Task: estimate the DFT (r2SCAN) result for Cu2ZnCdV2O8 (space group C2/m) (+3% (001) biaxial strain).
Answer: V/N 12.1 A^3/atom